DFT results

Crystal; Case; Theory; Remark; Angle between the chain axis and the surface normal [°]
clean (101) facet of anatase-phase TiO2; ordered monolayer of the alcohol C8H18O (R-OH → RO* + H*, R = octyl, H* on a surface anion), areal density 2.58 nm⁻², 1-molecule supercell; rev-vdW-DF2; "this kind of calculation missed its lab check; such tilts were far too large; protons moved, so the layer isn't quite the equation's product"; 64
bare Mo(110); ordered monolayer of the phosphonic acid C12H27O3P (R-PO(OH)2 → RPO3H* + ½ H2, R = dodecyl), 4.77 molecules per nm², 1 per cell; rev-vdW-DF2; "this kind of calculation missed its lab check; such tilts were far too large"; 33
clean monoclinic ZrO2(-111); ordered monolayer of the thiol C4H10S (R-SH → RS* + H*, R = butyl, H* on a surface anion), areal density 2.25 nm⁻², 1-molecule supercell; rev-vdW-DF2; "this kind of calculation missed its lab check; such tilts were far too large"; 86
bare monoclinic HfO2(001); ordered monolayer of the amine C10H6F17N (R-NH2 → RNH2*, R = 1H,1H,2H,2H-perfluorodecyl), 1.9 molecules per nm², 1 per cell; rev-vdW-DF2; "this kind of calculation missed its lab check; such tilts were far too large"; 64
bare Cu(111) substrate; ordered monolayer of the thiol C12H23F3S (R-SH → RS* + ½ H2, R = 12,12,12-trifluorododecyl), areal density 4.55 nm⁻², 1-molecule supercell; rev-vdW-DF2; "this kind of calculation missed its lab check; without the metal adatoms that real thiolates bind; such tilts were far too large"; 38
bare W(110) substrate; ordered monolayer of the phosphonic acid C8H19O3P (R-PO(OH)2 → RPO3H* + ½ H2, R = octyl), areal density 3.54 nm⁻², 1-molecule supercell; rev-vdW-DF2; "this kind of calculation missed its lab check; such tilts were far too large"; 51
clean α-Al2O3(0001) surface; ordered monolayer of the phosphonic acid C8H19O3P (R-PO(OH)2 → RPO3H* + H*, R = octyl, H* on a surface anion), areal density 2.56 nm⁻², 1-molecule supercell; rev-vdW-DF2; "this kind of calculation missed its lab check; such tilts were far too large; protons moved, so the layer isn't quite the equation's product; includes a rearrangement of the surface"; 62
bare (100) surface of TiN; ordered monolayer of the phosphonic acid C12H27O3P (R-PO(OH)2 → RPO3H* + ½ H2, R = dodecyl), areal density 3.74 nm⁻², 1-molecule supercell; rev-vdW-DF2; "this kind of calculation missed its lab check; such tilts were far too large"; 53
bare Co(0001) substrate; ordered monolayer of the phosphonic acid C6H7O3P (R-PO(OH)2 → RPO3* + H2, R = phenyl), areal density 3.17 nm⁻², 1-molecule supercell; rev-vdW-DF2; "this kind of calculation missed its lab check; such tilts were far too large"; 11
bare (111) surface of Cu2O; ordered monolayer of the thiol C8H18S (R-SH → RS* + H*, R = octyl, H* on a surface anion), areal density 3.23 nm⁻², 1-molecule supercell; rev-vdW-DF2; "this kind of calculation missed its lab check; such tilts were far too large; a non-stoichiometric surface may be more stable; includes a rearrangement of the surface"; 50